First-principles data

compound  space group  method  Ga 4p PDOS per atom integrated over occupied states  centroid of the occupied Ga 4p PDOS (E_F = 0) [eV]
hexagonal TaCoGa  P-62m  DFT (r2SCAN)  2.5  -3.95